DFT results

1. TiSn3S6Se2 (C2), at 1 GPa: HSE computed minimum vertical band gap 0.904 eV
2. Ag2CdSiO4 (I-4): HSE12s computed band gap 1.48 eV
3. TaPt2S2Se4 (P3m1), +2% uniaxial strain along [11-20]: r2SCAN+D3(BJ) strain averaged over the two transverse directions -0.782 %
4. Y3Co2In3 (P-62m): SevenNet-l3i5 (machine-learned potential) elastic stiffness constant C44 27.26 GPa, polycrystalline Poisson's ratio ν (Hill average) 0.366, speed of sound (longitudinal, polycrystalline) 3.764 km/s, aggregate shear-wave velocity VS 1.728 km/s, Debye temperature ΘD from the average sound velocity 206.2 K
5. Hg2Mg3S4Se (R3m), +4.5% shear deformation between [11-20] and [0001]: WC hole effective mass (harmonic mean over directions) 0.278 m₀, ΔE vs. the undeformed cell 1.836 meV/atom, shearing stress (τ) 0.531 GPa
6. Cs2Ca2H2Cl3F (Cmme): r²SCAN volume 25.7 Å³ per atom
7. SnGeSc4Se8 (R3m): LDA (remark: doubtful: it includes the strain energy of another functional's geometry) ΔHf -1.26 eV atom⁻¹
8. Cu2InGaS4 (I-42m): HSE volume 20.3 Å³ per atom
9. ZnSnSCl2 (Cmcm), -0.8% strain applied along the [001] axis: r2SCAN+rVV10 volume 22.3 Å³ per atom
10. Cd3Zn3S2Te4 (P3m1): GGA-PBEsol unit-cell edge length a 4.267 Å, cell parameter along the c axis 21.22 Å, ρ 5.499 g/cc, mean distance to the closest neighbouring atom 2.563 Å
11. CaMgAuSi2 (I-4m2), with the lattice vectors of SrMgAuSi2: GGA-PBEsol computed band gap 0.00 eV
12. Co4Pt5Zn (P4/mmm): PET-OMat-S (machine-learned potential) ΔHf -0.17 eV atom⁻¹